{"compound": "process HfF(NH2)(g) + e⁻ → Hf(NH2)(g) + F⁺(g) + 2e⁻", "method": "CCSD(T)//ωB97X-D3(BJ)", "remark": "not checked against measurements; the spin-orbit correction may lower a closed shell slightly too much", "minimum energy thermochemically required for the reaction at 0 K [eV]": 24.25}
{"compound": "the gas-phase ion-pair formation e⁻ + MoO2(OH)2 → MoO(OH)2⁺ + O⁻ + e⁻", "method": "PBE0-D3(BJ)//ωB97X-D3(BJ)", "remark": "not checked against measurements", "minimum energy thermochemically required for the reaction at 0 K [eV]": 12.94}
{"compound": "reaction WF3Cl2(g) + e⁻ → WF3Cl⁺(g) + Cl(g) + 2e⁻", "method": "PBE0-D3(BJ)//ωB97X-D3(BJ)", "remark": "not checked against measurements", "minimum energy thermochemically required for the reaction at 0 K [eV]": 11.90}
{"compound": "process CoF(CO)(g) + e⁻ → Co(CO)(g) + F⁺(g) + 2e⁻", "method": "B2GP-PLYP-D3(BJ)//ωB97X-D3(BJ)", "remark": "not checked against measurements", "minimum energy thermochemically required for the reaction at 0 K [eV]": 23.17}
{"compound": "gas-phase dissociative attachment (e + La(NH2)3 → NH2 + La(NH2)2⁻)", "method": "ωB97M-V//ωB97X-D3(BJ)", "remark": "not checked against measurements", "minimum energy thermochemically required for the reaction at 0 K [eV]": 3.48}
{"compound": "gas-phase dissociative electron attachment e⁻ + GeH3(tBu) → GeH3 + tBu⁻", "method": "ωB97M-V//ωB97X-D3(BJ)", "remark": "not checked against measurements", "minimum energy thermochemically required for the reaction at 0 K [eV]": 3.07}
{"compound": "gas-phase dissociative attachment (e + InH2(AsH3) → AsH3 + InH2⁻)", "method": "PBE0-D3(BJ)//ωB97X-D3(BJ)", "remark": "not checked against measurements", "minimum energy thermochemically required for the reaction at 0 K [eV]": -1.02}
{"compound": "dissociative (e,2e) ionization of gas-phase CH3CHF to CH3⁺ and neutral CHF", "system": "parent molecule: 1-fluoroethyl radical", "method": "B2GP-PLYP-D3(BJ)//ωB97X-D3(BJ)", "remark": "not checked against measurements", "minimum energy thermochemically required for the reaction at 0 K [eV]": 13.61}
{"compound": "gas-phase SnF2⁺ production via e⁻ + SnF2(OH) → SnF2⁺ + OH + 2e⁻", "method": "B2GP-PLYP-D3(BJ)//ωB97X-D3(BJ)", "remark": "not checked against measurements", "minimum energy thermochemically required for the reaction at 0 K [eV]": 12.64}
{"compound": "gas-phase ion-pair formation e⁻ + GeMe2F → GeMe2⁺ + F⁻ + e⁻", "method": "ωB97M-V//ωB97X-D3(BJ)", "remark": "not checked against measurements", "minimum energy thermochemically required for the reaction at 0 K [eV]": 8.81}
{"compound": "reaction SiHCl2I(g) + e⁻ → SiHCl2⁺(g) + I(g) + 2e⁻", "method": "ωB97M-V//ωB97X-D3(BJ)", "remark": "not checked against measurements", "minimum energy thermochemically required for the reaction at 0 K [eV]": 10.80}
{"compound": "gas-phase ion-pair formation e⁻ + CuCl(NCMe) → Cu(NCMe)⁺ + Cl⁻ + e⁻", "system": "NCMe: acetonitrile", "method": "r²SCAN-D4//ωB97X-D3(BJ)", "remark": "not checked against measurements", "minimum energy thermochemically required for the reaction at 0 K [eV]": 7.47}
{"compound": "reaction MoI3(g) + e⁻ → MoI2⁺(g) + I(g) + 2e⁻", "method": "r²SCAN-D4//ωB97X-D3(BJ)", "remark": "not checked against measurements; includes a large, rough spin-orbit shift", "minimum energy thermochemically required for the reaction at 0 K [eV]": 10.66}
{"compound": "dissociative electron capture by gaseous SbCl2Br to give SbCl2⁻ and atomic bromine", "method": "PBE0-D3(BJ)//ωB97X-D3(BJ)", "remark": "not checked against measurements; a ground state's spin is unsure", "minimum energy thermochemically required for the reaction at 0 K [eV]": 1.03}
{"compound": "gas-phase dissociative electron attachment e⁻ + GaMe(NMe2) → GaMe + NMe2⁻", "method": "PBE0-D3(BJ)//ωB97X-D3(BJ)", "remark": "not checked against measurements", "minimum energy thermochemically required for the reaction at 0 K [eV]": 1.14}
{"compound": "the gas-phase dissociative ionization e⁻ + CF3CF=CH2 → CH2CFCF2 + F⁺ + 2 e⁻", "system": "parent molecule: 2,3,3,3-tetrafluoropropene", "method": "r²SCAN-D4//ωB97X-D3(BJ)", "minimum energy thermochemically required for the reaction at 0 K [eV]": 22.29}
{"compound": "process C2H5Br(g) + e⁻ → CH3CHBr(g) + H⁺(g) + 2e⁻", "system": "parent molecule: bromoethane", "method": "r²SCAN-D4//ωB97X-D3(BJ)", "minimum energy thermochemically required for the reaction at 0 K [eV]": 17.53}
{"compound": "dissociative (e,2e) ionization of gas-phase Mg(NH2)2 to NH2⁺ and neutral Mg(NH2)", "method": "r²SCAN-D4//ωB97X-D3(BJ)", "remark": "not checked against measurements", "minimum energy thermochemically required for the reaction at 0 K [eV]": 14.43}
{"compound": "the gas-phase dissociative electron attachment e⁻ + AlMe(OSiH3) → AlMe + SiH3O⁻", "method": "CCSD(T)//ωB97X-D3(BJ)", "remark": "not checked against measurements", "minimum energy thermochemically required for the reaction at 0 K [eV]": 1.03}
{"compound": "the gas-phase dissociative electron attachment e⁻ + SnEt3Cl → SnEt2Cl + C2H5⁻", "method": "ωB97M-V//ωB97X-D3(BJ)", "remark": "not checked against measurements", "minimum energy thermochemically required for the reaction at 0 K [eV]": 2.99}
{"compound": "reaction FeOCl2(g) + e⁻ → FeCl2⁺(g) + O(g) + 2e⁻", "method": "B2GP-PLYP-D3(BJ)//ωB97X-D3(BJ)", "remark": "not checked against measurements; the double hybrid and the other functionals disagree; spin-contaminated", "minimum energy thermochemically required for the reaction at 0 K [eV]": 11.58}
{"compound": "cleavage of gaseous (CuF)2 into the monomer anion CuF⁻ and a neutral CuF monomer upon electron capture", "method": "PBE0-D3(BJ)//ωB97X-D3(BJ)", "remark": "not checked against measurements", "minimum energy thermochemically required for the reaction at 0 K [eV]": 0.52}
{"compound": "gas-phase ion-pair formation e⁻ + Rh(dmae) → Rh⁻ + dmae⁺ (rearranged) + e⁻", "system": "dmae: 2-dimethylaminoethoxo", "method": "PBE0-D3(BJ)//ωB97X-D3(BJ)", "remark": "not checked against measurements; a ground state's spin is unsure; an atom's spin-orbit lowering may be too small", "minimum energy thermochemically required for the reaction at 0 K [eV]": 7.13}
{"compound": "the gas-phase dissociative electron attachment e⁻ + P(SH)2 → P(SH) + SH⁻", "method": "B2GP-PLYP-D3(BJ)//ωB97X-D3(BJ)", "remark": "not checked against measurements; a ground state's spin is unsure", "minimum energy thermochemically required for the reaction at 0 K [eV]": 0.52}
{"compound": "the gas-phase dissociative ionization e⁻ + MoHF → MoF + H⁺ + 2 e⁻", "method": "B2GP-PLYP-D3(BJ)//ωB97X-D3(BJ)", "remark": "not checked against measurements", "minimum energy thermochemically required for the reaction at 0 K [eV]": 16.10}
{"compound": "gas-phase dissociative ionization e⁻ + Se(vinyl)2 → Se(vinyl)⁺ (rearranged) + C2H3 + 2 e⁻", "method": "CCSD(T)//ωB97X-D3(BJ)", "remark": "not checked against measurements; a ground state's spin is unsure", "minimum energy thermochemically required for the reaction at 0 K [eV]": 11.48}
{"compound": "the gas-phase ion-pair formation e⁻ + GeH2(OMe) → GeH(OMe)⁺ + H⁻ + e⁻", "method": "CCSD(T)//ωB97X-D3(BJ)", "remark": "not checked against measurements", "minimum energy thermochemically required for the reaction at 0 K [eV]": 9.85}
{"compound": "gas-phase dissociative ionization e⁻ + Sn(iPr)(NMe2)2 → Sn(NMe2)2 + iPr⁺ + 2 e⁻", "method": "PBE0-D3(BJ)//ωB97X-D3(BJ)", "remark": "not checked against measurements", "minimum energy thermochemically required for the reaction at 0 K [eV]": 8.01}
{"compound": "gas-phase dissociative electron attachment e⁻ + B(OEt) → B + OEt⁻", "method": "ωB97M-V//ωB97X-D3(BJ)", "remark": "not checked against measurements", "minimum energy thermochemically required for the reaction at 0 K [eV]": 4.74}
{"compound": "gas-phase dissociative electron attachment e⁻ + CH2tBu → tBu + CH2⁻", "system": "parent molecule: neopentyl radical", "method": "ωB97M-V//ωB97X-D3(BJ)", "remark": "not checked against measurements", "minimum energy thermochemically required for the reaction at 0 K [eV]": 3.37}
{"compound": "dissociative electron capture by gaseous ZrF3Cl to give ZrF3⁻ and atomic chlorine", "method": "CCSD(T)//ωB97X-D3(BJ)", "remark": "not checked against measurements", "minimum energy thermochemically required for the reaction at 0 K [eV]": 3.96}
{"compound": "gas-phase dissociative ionization e⁻ + HMe-amd → CH3NC(CH3)NH⁺ (rearranged) + CH3 + 2 e⁻", "system": "parent molecule: N,N'-dimethylacetamidine", "method": "CCSD(T)//ωB97X-D3(BJ)", "minimum energy thermochemically required for the reaction at 0 K [eV]": 9.67}